Simulation summary

DFT-r2SCAN gives Ir4MnEr (space group F-43m, cubic) (remark: not the ground state) a DOS near E_F (about ±0.2 eV) of 0.873 states/eV per atom, a spin polarisation of the electronic states near the Fermi level of -21.58 % and a maximum atom-resolved spin moment of 4.297 μ_B.
DFT (LDA) predicts that delta′-NbN (space group P63/mmc) (-1.5% uniaxial strain along [1-100]) has a DOS near E_F (about ±0.2 eV) of 0.205 states/eV per atom, an avg. Fermi velocity v_F of 4.598 10⁵ m/s, an E_strain of 3.851 meV per atom and a stress along the uniaxial loading direction (positive for tension) of -7.947 GPa.
r2SCAN+SOC gives Au3Zn2Al (space group Cmmm) (at 7.5 GPa) a DOS near E_F (about ±0.2 eV) of 0.198 states/eV per atom.
PBEsol+SOC predicts that Cu2HfSc3 (space group P4/mmm, tetragonal) has a DOS near E_F (about ±0.2 eV) of 0.950 states/eV per atom.
rev-vdW-DF2 gives δ-SnAu (space group P63/mmc, hexagonal) (+0.5% uniaxial strain along [0001]) a DOS near E_F (about ±0.2 eV) of 0.341 states/eV per atom, an avg. Fermi velocity v_F of 11.44 10⁵ m/s, an E_strain of 0.254 meV per atom and a stress along the uniaxial loading direction (positive for tension) of 0.543 GPa.
DFT-HSE06 gives CuCdOS (space group P4/nmm, tetragonal) (remark: doubtful: it relaxed to a cell whose proportions differ from the given one's by over 8%) a DOS near E_F (about ±0.2 eV) of 0.155 states/eV per atom, a polycrystalline shear modulus in the Voigt-Reuss-Hill approximation of 18.04 GPa, a polycrystalline Young's modulus (Hill) of 46.59 GPa, a stiffness matrix element C11 of 201.5 GPa, a stiffness matrix element C12 of 92.55 GPa and a stiffness matrix element C13 of 0.81 GPa.
DFT-r2SCAN predicts that PdNbZr2 (space group P4/mmm, tetragonal) has a DOS near E_F (about ±0.2 eV) of 0.797 states/eV per atom, an avg. Fermi velocity v_F of 4.115 10⁵ m/s, a Drude plasma energy ħω_p averaged over directions of 5.031 eV, an in-plane Drude plasma frequency of 5.447 eV, a bare c-axis plasma frequency ω_p,c of 4.072 eV and a ⟨ρλ⟩ (orientational average) of 9.850 10⁻¹⁶ Ω m².
PBEsol+SOC gives La2AsTe (space group R3m) a DOS near E_F (about ±0.2 eV) of 0.682 states/eV per atom and an avg. Fermi velocity v_F of 2.993 10⁵ m/s.
SCAN predicts that SrRuP (space group P4/nmm) (-1.6% biaxial strain in the (001) plane) has a DOS near E_F (about ±0.2 eV) of 0.501 states/eV per atom.
DFT-r2SCAN predicts that SnPdF6 (space group R-3, rhombohedral) (+0.75% biaxial strain in the (0001) plane) has a DOS near E_F (about ±0.2 eV) of 0.881 states/eV per atom, an E_strain of 0.016 meV per atom and an average in-plane stress (tensile positive) of 0.096 GPa.
DFT-PBEsol predicts that ScAu2Ga4 (space group R-3m) has a DOS near E_F (about ±0.2 eV) of 0.294 states/eV per atom, a polycrystalline shear modulus in the Voigt-Reuss-Hill approximation of 27.80 GPa, a polycrystalline Young's modulus (Hill) of 76.48 GPa, a stiffness matrix element C11 of 153.9 GPa, a stiffness matrix element C12 of 74.32 GPa and a stiffness matrix element C13 of 81.86 GPa.
r2SCAN+SOC gives IrIn6 (space group P4/mmm) (-3% biaxial strain in the (110) plane) a DOS near E_F (about ±0.2 eV) of 0.433 states/eV per atom.
PBEsol+SOC predicts that Mn2FeZn (space group P4/mmm) has a DOS near E_F (about ±0.2 eV) of 0.795 states/eV per atom, a maximum atom-resolved spin moment of 2.240 μ_B and a magnitude of the largest atomic orbital magnetic moment of 0.028 μ_B.
r2SCAN-L gives AgTi4 (space group I4/mmm) (+4.5% shear strain between [100] and [001]) a DOS near E_F (about ±0.2 eV) of 1.286 states/eV per atom, an E_strain of 7.421 meV per atom and a shear stress τ of 3.161 GPa.
r2SCAN+SOC predicts that HfNb2Mo3 (space group Amm2) (on the lattice of TiNb2Mo3) has a DOS near E_F (about ±0.2 eV) of 0.844 states/eV per atom.
DFT-r2SCAN gives In4BSb5 (space group Imm2) (+0.5% biaxial strain in the (001) plane) a DOS near E_F (about ±0.2 eV) of 0.034 states/eV per atom, an E_strain of 0.365 meV per atom and an average in-plane stress (tensile positive) of 0.369 GPa.